Simulation summary

- HfRh3Ge2 (P63/mmc), Ta substituting for Hf, 1 in 6: PET-OMat-S (machine-learned potential) substitution energy E_sub 1.44 eV
- WNi6Ga (P4/mmm), Al substituting for Ga, 1 in 4: PBEsol substitution energy E_sub -0.45 eV
- ZnAuGe (#216), Cd_Au, substituted fraction x = 1/8: HSE06 (remark: doubtful) substitution energy E_sub 0.96 eV
- ZnLa2BaO5 (#140), Cd_Zn, substituted fraction x = 1/4: MACE-MPA-0+D3(BJ) (machine-learned potential) substitution energy E_sub 1.60 eV
- Bi2Na3K3 (#156), Cs_K (next to 4 Bi, 1 K and 6 Na), substituted fraction x = 1/12: r²SCAN+D4 substitution energy E_sub 0.34 eV
- Al3Ga2In2N7 (#8), Ge_Al (site 3 of 3), substituted fraction x = 1/6: PBEsol substitution energy E_sub 3.43 eV
- Pb4S3Te (#6), Sb_Pb (site 1 of 4), substituted fraction x = 1/16: r²SCAN+rVV10 substitution energy E_sub 1.42 eV
- Al2GaYN4 (#6), Pb_Ga, substituted fraction x = 1/4: PBEsol substitution energy E_sub 3.76 eV
- Ge9Si5 (#8), Al_Ge (site 2 of 9), substituted fraction x = 1/27: r2SCAN substitution energy E_sub 0.34 eV
- Sn2Hg3Cs2S8 (#2), Al_Hg (3-fold site), substituted fraction x = 1/6: MS1 (remark: doubtful: it includes the strain energy of another functional's geometry) substitution energy E_sub -1.72 eV
- Cr3Ir (Pm-3n), Bi substituting for Ir, 1 in 8: MACE-MPA-0 (machine-learned potential) substitution energy E_sub 2.87 eV
- Cd2BeMgTe4 (#1), As_Te (site 1 of 4), substituted fraction x = 1/16: PBEsol substitution energy E_sub 1.47 eV
- wurtzite-stannite CdCu2SiS4, Ga_Si, substituted fraction x = 1/4: LDA (remark: doubtful: it includes the strain energy of another functional's geometry) substitution energy E_sub 0.42 eV
- layered perovskite distrontium ruthenate (#139), Cl_O (next to 1 Ru), substituted fraction x = 1/20: r2SCAN substitution energy E_sub 1.24 eV
- GaInScN3 (#12), Cd_Ga (site 1 of 2), substituted fraction x = 1/4: r2SCAN substitution energy E_sub 2.72 eV
- BiIn2LaTe4 (#10), Ti_Bi, substituted fraction x = 1/4: PBEsol substitution energy E_sub -0.67 eV